Sr2CuAu4Zn3 [P-4m2] by r2SCAN -> worst-axis ρ0λ 20.5 ×10⁻¹⁶ Ω m²